Q: What does r²SCAN with half a core hole give for an O atom (of a hydroxyl; neighbours Zn at 2.10 Å (which has 5 O), In at 2.16 Å (6 O), In at 2.23 Å (5 O); H at 0.977 Å; 0.98 Å from the defect) at interstitial H (charge +1; as a hydroxyl; nearest metals Zn at 2.4 Å, Zn at 2.5 Å, Zn at 2.5 Å, In at 2.6 Å and In at 2.7 Å) in amorphous In-Ga-Zn oxide (In:Ga:Zn = 5:1:3) (1 eV broadening, energy scale calibrated to ZnO's measured peak) (remark: not checked against measurements; a learned potential made the glass; the structure isn't a minimum in HSE06; includes a lasting rearrangement of the glass)?
A: The peak cross-section of the O K-edge absorption (1st of 3 peaks) is 0.94 Mb, the peak cross-section of the O K-edge absorption (2nd of 3 peaks) is 1.07 Mb and the peak cross-section of the O K-edge absorption (3rd of 3 peaks) is 0.98 Mb.

Q: What does r²SCAN on HSE06 geometries give for Ta substituting for Hf next to N substituting for O in ordered Hf0.5Zr0.5O2 [Pc] (polar orthorhombic phase, Hf and Zr in alternate (001) planes, charge -1, spin 1/2, on the O site with 2 Hf and 2 Zr at a mean 2.19 Å, about C1 symmetry, nucleus: Zr with 7 O at 2.04 to 2.25 Å, 3.46 Å from the atom with the most spin) (remark: hardly checked against measurements for such a metal; the isotropic part is numerically unsure by about 3 MHz; the isotropic part lacks core polarization; in a test radical the isotropic part was over 25% off the all-electron value)?
A: The isotropic ⁹¹Zr hyperfine coupling a is -9.88 MHz.

Q: What does harmonic transition-state theory on rev-vdW-DF2 give for the reaction Ru(CH3)Cp(CO)2* → Ru(CH2)Cp(CO)2* + H* on Ru(0001) precovered with 10.1 H per nm² (1.59 nm² cell) (remark: this method missed its lab check on clean surfaces' barriers; the search may have missed a lower arrangement of the layer; may be too fast, as any rise to the separated fragments isn't counted)?
A: The log10 of the forward rate constant in s⁻¹ (200 °C) is 9.0, the log10 of the forward rate constant in s⁻¹ (300 °C) is 9.7, the log10 of the forward rate constant in s⁻¹ (400 °C) is 10.2 and the log10 of the reaction probability per collision from the gas (300 °C, if the layer doesn't block it) is 0.0.

Q: What does r2SCAN give for interstitial V in amorphous W64B20N16 (largest-void insertion with ionic relaxation, mean of the per-site values) (remark: not checked against measurements; a learned potential made the glass)?
A: The solution energy (against bulk V) is -0.49 eV.

Task: estimate the HSE06//r²SCAN+rVV10 result for the reaction O(surface) + Br2(g) → 2 Br(surface) + 1/2 O2(g) on initially bare hexagonal La2O3(0001), after replacing 5.8 O per nm² by 2 Br each (1.20 nm² cell) (remark: not checked against measurements; a rebuilt layer, which a real surface needn't reach).
Answer: mean reaction energy (from zero up to this coverage) -1.44 eV

Q: What does r²SCAN with semicore states give for the 18 Ga atoms in amorphous In-Ga oxide (In:Ga = 3:1) (defect-free, quenched sample 8) (remark: such values missed their lab check; a learned potential made the glass)?
A: The mean size of the quadrupole coupling C_Q of ⁷¹Ga (over all) is 19.7 MHz, the mean size of the quadrupole coupling C_Q of ⁷¹Ga (over the 8 bonded to 4 O) is 22.5 MHz and the mean size of the quadrupole coupling C_Q of ⁷¹Ga (over the 9 bonded to 5 O) is 17.1 MHz.

Q: What does r²SCAN on HSE06 geometries give for Al on Ga's site next to Zn on Ga's site in wurtzite GaN [P63mc] (charge 0, spin 1/2, about C1 symmetry, nucleus: Zn with 4 N at 1.98 to 2.24 Å, part of the defect, 2.24 Å from the atom with the most spin)?
A: The quadrupole coupling eQVzz/h of ⁶⁷Zn is 42.9 MHz and the net spin on the atom (in its Voronoi cell) is 0.034 electrons.

Q: What does PBEsol on rescaled r²SCAN geometries give for an unsupported (010) film with a thickness of 0.74 nm, made of Ni2Si (dinickel silicide) [Pnma] (4-monolayer film, J ∥ [100], 300 K) (remark: not checked against measurements)?
A: The ballistic conductance per width is 5.78 G₀/nm, the ballistic conductance per cross-sectional area is 0.607 ×10¹⁵ S/m², the ratio to the bulk's ballistic conductance per area is 0.885 and the ratio to the bulk's conductivity (at the same constant relaxation time) is 0.511.

Q: What does PBEsol on rescaled r²SCAN geometries give for the Cl–vacancy complex in V (vanadium) [Im-3m] (equilibrated vacancies, P_Cl2 = 1 bar, provided no compound phase forms) (remark: not checked against measurements; run without spin, though r2SCAN would give the crystal moments)?
A: The log10 of the solubility in Cl atoms per host atom (100 °C) is -13.7, the log10 of the solubility in Cl atoms per host atom (400 °C) is -9.0 and the log10 of the solubility in Cl atoms per host atom (800 °C) is -6.8.

Task: estimate the ωB97M-V without VV10//ωB97X-D3(BJ) result for gaseous Mo(vtms)(CO)5 (name: pentacarbonyl(vinyltrimethylsilane)molybdenum) (remark: not checked against measurements).
Answer: mean static electronic polarizability 31.2 Å³

Task: estimate the r²SCAN+rVV10 result for the reaction Al-O + H2 → Al-H + H-O of one molecule with one Al-O bond in Al2SiO5 in the amorphous state (attack at Al 4-fold coordinated by O, leaving O 2-fold coordinated by Al with a 126° bond angle, one 1.7 Å bond chosen for low TS and product energies) (remark: this method missed its lab check on reaction energies; a learned potential made the glass; the search is unsure in glasses with a metal; the attacked bond doesn't fully break).
Answer: reaction energy (from the free gas and the empty glass, negative if favourable) 0.26 eV

Task: estimate the ωB97X-D3(BJ) result for gaseous WHBr(CO)5.
Answer: dipole moment 2.55 D

Q: What does DD-r²SCAN give for a Si antisite on the N site next to Al substituting for Si in β-silicon nitride (N site with Si coordination number 3 and average bond distance 1.73 Å, supercell moment 0 μB for charge +2, 1 μB for charge +1) (remark: it has rearranged away from the named sites; one charge is never the lowest (negative U); such values missed their lab check)?
A: The emission width at 0 K (electron capture at charge +2) is 0.54 eV.

Task: estimate the r2SCAN result for V replacing Os at the I2 fault, (0001) plane, in Os (osmium) [P63/mmc].
Answer: Bader charge of V (on the site nearest the fault plane) 1.26 e, distance from V to its nearest atom (on the site nearest the fault plane) 2.666 Å, Bader charge of V (far from the fault) 1.26 e, distance from V to its nearest atom (far from the fault) 2.661 Å and relaxation volume (far from the fault) -0.8 Å³

Task: estimate the r²SCAN + transition-state theory with a kT/h prefactor result for an N dangling bond (backed by two Si) near the interface of Si3N4 on Si(001) (3.0 Å into the amorphous Si3N4 from interface 1, total charge 0, reaction: N-H + H′2 → N-H′ + HH′) (remark: one path at one site in one model; not checked against measurements).
Answer: log10 of the zero-point-corrected forward rate per second (at 125 °C) -12.3 and log10 of the zero-point-corrected forward rate per second (at 400 °C) -1.8

Q: What does r²SCAN+rVV10 on rev-vdW-DF2 geometries give for an ordered monolayer of the alcohol C10H5F17O (R-OH → RO* + H*, R = 1H,1H,2H,2H-perfluorodecyl, H* on a surface anion) on adsorbate-free monoclinic ZrO2(001) surface (molecular coverage 2.48 nm⁻², 2 per periodic cell) (remark: not checked against measurements; the surface may rebuild to a lower form)?
A: The reaction energy per molecule (from the uncoated surface and the gas, negative if favourable) is -3.13 eV.

Q: What does DD-PBE0 on HSE06 geometries give for Ta substituting for Hf next to Ba substituting for Hf in baddeleyite-type hafnia (charge 0, spin 1/2, about C1 symmetry, nucleus: Ta with 7 O at 1.85 to 2.24 Å, part of the defect, 4.68 Å from the atom with the most spin) (remark: transition-metal guests' couplings missed their lab check; this charge is never the stable one; the isotropic part lacks core polarization)?
A: The axial ¹⁸¹Ta hyperfine coupling b (A∥ = a + 2b) is 0.10 MHz.

Task: estimate the HSE06 result for a B vacancy defect next to Si substituting for B in cubic boron arsenide (global-minimum configuration found for each charge state) (remark: not checked against measurements).
Answer: change in formation energy at a hydrostatic volume change of -1.5% (charge -2, Fermi level at the valence band top) 148 meV, change in formation energy at a hydrostatic volume change of +1.5% (charge -2, Fermi level at the valence band top) -153 meV, change in formation energy at -2% biaxial strain in the (001) plane in the most favourable orientation (charge -2, Fermi level at the valence band top) 44 meV, change in formation energy at +2% biaxial strain in the (001) plane in the most favourable orientation (charge -2, Fermi level at the valence band top) -740 meV, change in formation energy at -1% strain under uniaxial stress along [110] in the most favourable orientation (charge -2, Fermi level at the valence band top) -81 meV and change in formation energy at +1% strain under uniaxial stress along [110] in the most favourable orientation (charge -2, Fermi level at the valence band top) -185 meV

Task: estimate the HSE06 result for S substituting for O next to Li substituting for Ga in monoclinic gallium(III) oxide (global-minimum configuration found for each charge state) (remark: a charge isn't stable at this strain; not checked against measurements).
Answer: transition level above the valence band top at -1% strain under uniaxial stress along [100] (0/-2) 2.511 eV

Task: estimate the r2SCAN result for an In atom (bonded to 5 O; 3.97 Å from the defect) at an O vacancy with one H 2.8 Å away (charge -1; as H on metal; the missing O was bonded to 3 In and 1 Ga; the metals nearest to the vacant site are Ga at 1.4 Å, In at 2.0 Å, In at 2.5 Å, In at 3.6 Å and Ga at 3.9 Å) in amorphous phase of In-Ga-Zn-O with 3:1:1 cation stoichiometry (remark: such values missed their lab check, which had only other elements; a learned potential made the glass; metals trap two of the electrons, and in HSE06 such forms are almost never as stable as charge +1).
Answer: quadrupole coupling C_Q of ¹¹⁵In 153 MHz and field-gradient asymmetry η 0.08

Task: estimate the r²SCAN with HSE06 band edges result for Pd substituting for Al in CuAu-ordered Ga0.5Al0.5As (alloy with an ordered atomic arrangement) (remark: a further charge may be stable).
Answer: highest stable charge 1 e and lowest stable charge -2 e

Q: What does r²SCAN+rVV10 give for the reaction Si-O + NH3 → Si-NH2 + H-O of one molecule with one Si-O bond in amorphous SiO_x network with stoichiometry x = 1.5 (represented by Si44O66) (a single 1.63 Å bond, picked for its low product energy, between the attacked Si (bound to 4 O) and the leaving O (bound to 2 Si, bond angle 153°)) (remark: this method missed its lab check on reaction energies; the glass is a bond-switching model)?
A: The reaction energy (from the free gas and the empty glass, negative if favourable) is -0.04 eV.

Task: estimate the r²SCAN+rVV10//rev-vdW-DF2 result for the elementary step ZrCl2* → ZrCl* + Cl* on D0₂₃-type ZrAl3(110) with Al termination (remark: this method puts whole depositions too far uphill).
Answer: reaction energy (each species adsorbed separately) 0.11 eV

Q: What does LAK on r²SCAN geometries give for an In atom (with a share of the trapped electrons; neighbours O at 2.11, 2.16 and 2.39 Å; nearest metal In at 3.10 Å; 3.88 Å from the defect) at an O vacancy holding one H (charge -1; as H on metal; the missing O was bonded to 2 In and 2 Zn; nearest metals Zn at 1.9 Å, In at 2.1 Å, Zn at 2.4 Å, In at 2.5 Å and Zn at 2.9 Å) in amorphous In-Zn mixed oxide with a molar In-to-Zn ratio of 1:2 (remark: such values missed their lab check, which had only other elements; a learned potential made the glass; it may ionize in a larger cell; metals trap two of the electrons, and in HSE06 such forms are almost never as stable as charge +1; includes a lasting rearrangement of the glass)?
A: The quadrupole coupling C_Q of ¹¹⁵In is 323 MHz and the field-gradient asymmetry η is 0.64.